DFT results

At the r2SCAN level, monoclinic NbP2O7 (space group P2_1) (temperature: 600 K) shows an upper cut-off frequency enclosing 50% of the integrated spectral thermal conductivity κ(ω) for 100 nm grains of 68 cm^-1 and an upper cut-off frequency enclosing 90% of the integrated spectral thermal conductivity κ(ω) for 100 nm grains of 355 cm^-1.
According to HSE06 + spin-orbit coupling, conduction electrons in monoclinic Mg2CdO3 (space group Cc) has a thermopower S with 1e+18 carriers/cm³ at 900 K of -496 μV K⁻¹, a thermopower S with 1e+19 carriers/cm³ at 900 K of -301 μV K⁻¹ and a thermopower S with 1e+20 carriers/cm³ at 900 K of -127 μV K⁻¹.
At the r2SCAN+rVV10 level, monoclinic Cu2HgGeTeSe3 (space group Cm) shows a calculated band gap of 0.00 eV.
According to r2SCAN, the 4f core orbital of gold in cubic Au4Al (space group P2_13) (reference: gold, in space group 225) has a binding energy with respect to E_F of 84.32 eV, a XPS chemical shift of 0.32 eV, an initial-state component of the XPS chemical shift of 0.27 eV and a core-level shift due to final-state effects of 0.05 eV.